Calculated properties

PBEsol on r²SCAN geometries gives slip by 1/3[-12-10] on the (10-10) plane in hexagonal titanium (Ti) [P63/mmc] (under 3% compressive strain along the plane's normal, counting the work against that constant stress) (remark: not checked against measurements) a γ_usf with in-plane atomic positions held fixed and relaxation along the plane normal of 355 mJ/m².
r²SCAN+SOC + Boltzmann transport with a constant mean free path gives FeB-type hafnium monosilicide [Pnma] (r2SCAN structure, axes b < c < a) (remark: the same calculation in r2SCAN missed its lab check) a weak-field ordinary Hall coefficient at 295 K with the magnetic field along the a axis of -22.9 ×10⁻¹⁰ m³/C, an ordinary R_H (B ∥ b, B → 0, 295 K) of -27.1 ×10⁻¹⁰ m³/C, a low-field ordinary Hall coefficient R_H at 295 K for B ∥ c of -2.36 ×10⁻¹⁰ m³/C and an orientationally averaged weak-field ordinary Hall coefficient at 295 K of -17.5 ×10⁻¹⁰ m³/C.
optB88-vdW//rev-vdW-DF2 predicts that Mo(PF2)2(PF3)(a) → Mo(PF2)(PF3)(a) + PF2(a) on the molybdenum (110) surface (remark: this method puts whole depositions too far uphill; a ligand is bound by another atom than usual) has a reaction energy for separately adsorbed reactants and products of -0.04 eV.
ωB97M-V//PBE0-D3(BJ) gives the gas-phase reaction MoCl4(PMe3)2 + NH3 → MoCl3(NH2)(PMe3)2 + HCl (remark: not checked against measurements) an enthalpy change of the reaction at 298 K of 41.5 kJ mol⁻¹, a ΔG (298 K, 1 bar) of 48 kJ mol⁻¹, a ΔG (500 K, 1 bar) of 52 kJ mol⁻¹ and a ΔG (700 K, 1 bar) of 55 kJ mol⁻¹.
r²SCAN+rVV10//rev-vdW-DF2 gives the W(110) surface reaction step Al(CH3)2(s) + WBr5(s) → Al(CH3)2Br(s) + WBr4(s), with (s) denoting an adsorbed surface species (remark: the same calculation in rev-vdW-DF2 missed its lab check; close to its periodic image, so may depend on the cell's size; only an estimate, as no saddle converged; a reactant or product has no intact minimum; the top lies below the separated reactants or products) an activation energy E_a (reference: reactants adsorbed separately) of -0.32 eV.
rev-vdW-DF2//r²SCAN+rVV10 gives the reaction Zr(OCH3)* + 3 F* → Zr vacancy + ZrF3(OCH3)(g) at a top Zr atom (originally bonded to 6 F) on β-ZrF4(-111) (1.80 nm² cell) (remark: not checked against measurements) a desorption energy of the etching product of 2.30 eV.
rev-vdW-DF2 predicts that dissociation of adsorbed CuO(acac) into adsorbed CuO and adsorbed acetylacetonate on the (111) surface of Cu (acac: acetylacetonate) (remark: an earlier saddle may be higher) has a breaking Cu-C bond distance at the TS of 3.20 Å, a modulus of the imaginary harmonic frequency of the transition structure on a rigid slab of 44 cm⁻¹, a net QTAIM charge on the adsorbate in the transition state of -1.37 e and a change in forward activation energy on including zero-point energy of -0.05 eV.
ωB97M-V//ωB97X-D3(BJ) gives gaseous Co(acac)2⁻ (triplet, anion of: bis(acetylacetonato)cobalt) (remark: the singlet is spin-contaminated, so the true gap may differ much; a ground state's spin is unsure) a singlet energy relative to the triplet (without ZPE) of 0.17 eV.
r²SCAN+rVV10 with HSE06 band edges predicts that Mo-site Pd in 2H-molybdenum disulfide (in the growth that favours it most, with chemical potentials relative to the elements of -0.85 eV for Pd and -2.79 eV for Mo) (remark: not checked against measurements) has a formation energy in the +1 charge state with the Fermi level at the valence band maximum of 3.09 eV and a formation energy in the 0 charge state with the Fermi level at the valence band maximum of 3.23 eV.
PW6B95-D3(BJ)//ωB97X-D3(BJ) predicts that the bimolecular gas-phase insertion step SiH2 + BBr3 → BBr2SiH2Br has a ΔH of reaction at 298 K of -243.8 kJ mol⁻¹.
RPBE on r²SCAN+rVV10 geometries predicts that one Hf atom on free-standing pristine monolayer GaSe (remark: the same calculation in r2SCAN+rVV10 missed its lab check; the highest hop lies on one face, not in the crossing) has a saddle-point energy for passing through, measured from the free-atom limit of -0.33 eV.
DD-RSH-CAM gives Cr on Sb's site in rhombohedral Sb2Te3 [R-3m] (remark: this charge state isn't settled) a r_min(Cr–Te), charge state q = -1 of 2.85 Å and a Cr displacement from the ideal lattice site, charge state -1 of 0.19 Å.
HISS gives interstitial Ti in m-hafnium oxide (net spin 0 μB at charge +4 and 1 μB at charge +3) (remark: such barriers missed their lab check, and real ones can be far lower) a Marcus activation energy for electron capture by the defect in charge state +4 of 1.19 eV.
ωB97M-V/SMD//B3LYP-D4 with no outer waters predicts that [Zn(C2H4NO2)2(H2O)2] (solvent: water) (octahedral, singlet, ligand bound by 2 amine N and 2 carboxyl O; ligand, in any protonation state: glycinate) has a WBI(Zn–N_amine) of 0.16, a WBI of the Zn–O bond to the ligand's carboxyl group of 0.11 and a Wiberg bond index between zinc and the aqua ligand of 0.08.
r²SCAN+rVV10 gives the band of the N-H stretch of hydrogen-bonded NH bonded to two Si (one mode per cell) at the reacting site after the step N-H* + SiMe3(NMe2) → N-SiMe2(NMe2)* + CH4 on (0001) surface of β-Si3N4 bearing 6.0 NH2 and 6.0 NH per square nanometer (1.5 nm² cell) (remark: such values missed their lab check in r2SCAN+rVV10; the product may have lower forms; rough for a hydrogen-bonded group) an anharmonic vibrational frequency in the Morse approximation of 3140 cm⁻¹.
transition-state theory on optB88-vdW//r²SCAN+rVV10 gives the reaction Ru(tmm)(CO)3 → RuC7H6O3* (in which its C bonds to the surface's O; Ru(tmm)(CO)3 = tricarbonyl(trimethylenemethane)ruthenium) on hydroxylated ZrO2(-111) in the monoclinic phase, with 4.5 bridging OH/nm² (1.33 nm² cell, gas at 10 Pa) (remark: r2SCAN+rVV10 missed its lab check on sticking probabilities; with estimated vibrations) a log10 k_fwd (k_fwd in s⁻¹, adsorbed reactant) at 250 °C of 5.0.
rev-vdW-DF2//r²SCAN+rVV10 predicts that the reaction HfCl4 → HfCl3* + Cl* at a full inhibitor layer of (dimethylamino)trimethylsilane (bound by SiMe3(NMe2) → SiC4H12N* + CH3*; 0.9 per nm²) on Al2O3 (amorphous, bare surface) (1.11 nm² cell) (remark: not checked against measurements; an unconfirmed saddle; one patch of a glass that a learned potential made) has an E_TS relative to the separated reactants of -1.41 eV, an E_a from the adsorbed state of 0.69 eV and a transition-state energy difference between the inhibited and uninhibited surfaces (inhibited − uninhibited, each at its best site) of 0.86 eV.
r²SCAN+rVV10 predicts that the reaction SiH2(g) → SiH2* (addition to dangling bonds; the Si atom bridges the two sites) at the two atoms of one dimer (bare Ge and bare Ge) on 2×1 reconstruction of the clean Ge(001) surface (2.56 nm² cell) (remark: this method missed its lab check on barriers; no saddle was found) has a forward barrier from the beginning of the reaction path of 0.00 eV.
DD-RSH-CAM predicts that Al-site Mo in monoclinic Al7InN8 [Cm] (an ordered alloy, on the 4b site with 4 N neighbours at a mean 1.90 Å) has a r_min(Mo–N), charge state q = 0 of 2.03 Å, a Mo displacement from the ideal lattice site, charge state 0 of 0.08 Å, a r_min(Mo–N), charge state q = -1 of 2.10 Å and a Mo displacement from the ideal lattice site, charge state -1 of 0.09 Å.
HSE06+rVV10 on r²SCAN+rVV10 geometries gives single Re atom on freestanding pristine hexagonal bilayer SiO2 (remark: not checked against measurements) a penetration barrier through the sheet from the landing site of 1.46 eV.
RPBE predicts that the interface joining the (111) face of fcc gold to the (0001) face of hcp ruthenium (listed from the bottom up, matched at 13:16 surface cells, strained by up to 1.4%, each crystal's close-packed rows turned from the last one's by 14°) (remark: the same calculation in r2SCAN missed its lab check; an idealized interface) has a work of adhesion between lower Au and upper Ru of 2.00 J/m2.
HSE06 on r²SCAN+rVV10 geometries predicts that an anatase-phase TiO2/SiO2 superlattice with (001) interfaces (3 and 1 cation planes in turn, stress-free, space group C2) (remark: not checked against measurements) has a calculated E_gap of 3.66 eV.
DD-PBE0 on HSE06 geometries gives a Hf-site vacancy in zircon-type hafnium silicate (charge -3, spin 1/2, about Cs symmetry, nucleus: Hf with 8 O at 2.08 to 2.30 Å, 4.23 Å from the atom with the most spin) (remark: this charge is never the stable one) a Voronoi spin population of the atom of 0.000 electrons.
r²SCAN+rVV10 gives a C atom (bonded to 2 H, C and Si) of intact adsorbed Si(nPr)Cl3 on pristine TiN(100) (coverage 0.86 per nm²) (remark: at best metastable, as a reacted form is lower; a bond of the surface opens) a length of the C–H bond of 1.09 Å, a d_C-C of 1.53 Å, a length of the C–Si bond of 1.89 Å and a perpendicular height above the outermost heavy atom of the adsorbate-free substrate of 3.6 Å.
HSE06 on r²SCAN+rVV10 geometries predicts that the ilmenite polymorph of SmScO3 (stress-free) (remark: not checked against measurements; the ilmenite-type cell's phonons weren't tested) has an excess energy over the perovskite form of 400.2 meV per formula unit.
hybrid DFT (HSE06) gives orthorhombic Pca2_1 ZrO2:Al (6.25% of cation sites) with compensating vacancies on 1.56% and additional uncompensated vacancies on 3.12% of the O sites (stress-free, one quasi-random Zr30Al2O61 cell, single domain, axis 1 the long one and 3 along the polarization as counted from fluorite) (remark: not checked against measurements) a C11 of 329 GPa, a C22 of 381 GPa, a C33 of 380 GPa, a C23 of 131 GPa, a C13 of 103 GPa and a C12 of 131 GPa.
ωB97M-V/C-PCM//B3LYP-D4 gives the Si(SiH3)2F-H + H2O2 reaction (aqueous Si-H oxidation, cluster model of Si) (3 further explicit waters, etchant at 1 mol/L, multistep oxidation) (remark: this method missed its lab check) a Gibbs free energy barrier at 25 °C (largest rise from the reactants or any preceding minimum) of 108.5 kJ mol⁻¹ and a log10 of the Eyring rate constant per bond (s⁻¹) at 25 °C and 1 M etchant of -6.2.
r²SCAN+rVV10 predicts that the etch step (*O)2SiF2 + PF5(g) → (*O)SiF3 + *OPF4 (PF5 breaking the Si-O back bond; once the site has reacted with 1 HF) on amorphous SiO2 slab terminated with OH at an areal density of 4.1 nm⁻² (at the Si that starts bonded to F at 1.57, F at 1.58, O at 1.59 and O at 1.61 Å, whose 1.59 Å bond breaks, 1.45 nm² cell) (remark: not checked against measurements; one patch of a glass that a learned potential made; one site of one small amorphous model; the surface is metastable, as it has a lower form) has an adsorption energy of the pre-reaction complex (negative if exothermic) of -0.56 eV and an energy of reaction (infinitely separated reactants to product) of -0.63 eV.
r²SCAN+rVV10 predicts that one N2 molecule in Si44N62H26 model of a-SiN:H with 20% hydrogen content (at one cell's bottleneck, in a ring of 9 Si and 9 N atoms, centred 1.68 Å from the nearest atom of the undisturbed glass, closest contact N to H 2.06 Å) (remark: not checked against measurements; the glass is a bond-switching model; for the intact gas, which may also react with the glass) has an energy barrier for permeation from the gas phase to the highest saddle point on the most favourable path through the glass of 1.18 eV, a bottleneck energy of the easiest diffusion path through the glass, relative to the most stable site of 1.57 eV and a change in the permeation barrier due to zero-point motion of 0.05 eV.
DFT-LDA gives wurtzite GaN with Mg on 16.7% of the cation sites and Zr on 16.7% of the cation sites ((0001) film at 0% biaxial strain, one quasi-random Ga32Mg8Zr8N48 cell) (remark: the same calculation in r2SCAN+rVV10 missed its lab check) an ε_∞ perpendicular to c of 6.17 and an optical dielectric constant along the c-axis of 6.36.
rev-vdW-DF2 predicts that the elementary step Mo(OH)* + H* → Mo* + H2O* on Mo5Si3(110) with Si termination (remark: this method puts whole depositions too far uphill) has a reaction energy for separately adsorbed reactants and products of 1.76 eV.
LAK on r²SCAN geometries gives an O atom (bonded to 1 In and 3 Zn at 1.94 to 2.08 Å) in amorphous In-Ga-Zn oxide (In:Ga:Zn = 1:3:6) (defect-free, quenched sample 2) (remark: such values missed their lab check; a learned potential made the glass) a ¹⁷O quadrupolar coupling constant C_Q of 1.28 MHz.